Within r²SCAN, Sr2PdH4 [I4/mmm] is found to have a m_h* (harmonic average over directions) of 0.919 m₀.